DFT results

With GGA-PBE, we obtain for a neutral Hf vacancy (next to 4 S and 2 Se) in a sheet of HfSSe (36-atom cell) a workfunction of 6.3 eV.